Computed values

Rh2NbIn (space group No. 225) | DFT (r2SCAN) | magnetic moment per atom: 0.3 Bohr magnetons per atom
TiGeTe (space group No. 129) | r²SCAN+rVV10 | magnetic moment per atom: 0.0 Bohr magnetons per atom
RbTlZrCl6 (space group No. 216) | DFT (r2SCAN) | magnetic moment per atom: 0.0 Bohr magnetons per atom
LiSr2ReN4 (space group No. 82) | DFT (PBE) | magnetic moment per atom: 0.0 Bohr magnetons per atom
Sr2AuSi3 (space group No. 69) | DFT (r2SCAN) | magnetic moment per atom: 0.0 Bohr magnetons per atom
Li3LuAs2 (space group No. 164) | DFT (r2SCAN) | magnetic moment per atom: 0.0 Bohr magnetons per atom
AgTa(BO3)2 (space group R-3) | DFT (r2SCAN) | magnetic moment per atom: 0.0 Bohr magnetons per atom
β-sodium azide | r²SCAN+rVV10 | magnetic moment per atom: 0.0 Bohr magnetons per atom
SrMgSbAs (space group No. 129) | DFT (r2SCAN) | magnetic moment per atom: 0.0 Bohr magnetons per atom
LiCuSb (space group No. 186) | DFT (r2SCAN) | magnetic moment per atom: 0.0 Bohr magnetons per atom
Ca2HgZn2 (space group I4/mmm) | DFT (r2SCAN) | magnetic moment per atom: 0.0 Bohr magnetons per atom
Ra2RhH4 (space group No. 139) | DFT (PBEsol) | magnetic moment per atom: 0.0 Bohr magnetons per atom